hybrid DFT (HSE06) run on N on O's site in amorphous In-Ga oxide (In:Ga = 1:2), at an O site originally bonded to Ga at 1.81 Å, Ga at 1.86 Å, In at 2.06 Å, Fermi level at the conduction band minimum, against ½N2 and ½O2 (remark: a learned potential made the glass; not checked against measurements, and a related check on crystals missed; one site in one model) finished: ΔEf (charge +1) = 5.90 eV, ΔEf (charge -1) = 3.99 eV
RPBE//rev-vdW-DF2 run on CHCC adsorbed on the Mo(111) surface (remark: the same calculation in rev-vdW-DF2 missed its lab check) finished: ΔE_form (ref. CH4(g) and H2(g)) = 3.66 eV
DD-PBE0 run on peroxy linkage formed by self-trapped holes (charge state +2) in an amorphous oxide of In and Zn in the atomic ratio 1:2, within a few Å of an O site at EV, original Zn–O bond distances 1.87/1.90/1.92 Å, EF = EC, relative to the defect-free film (remark: a learned potential made the glass; not checked against measurements, and a related check on crystals missed; one site in one model) finished: ΔEf (charge +2) = 3.06 eV
optB88-vdW//rev-vdW-DF2 run on CH3CHC adsorbed on the nitrogen-terminated (10-11) face of epsilon-phase TaN (remark: the same calculation in rev-vdW-DF2 missed its lab check) finished: ΔE_form (ref. CH4(g) and H2(g)) = 1.74 eV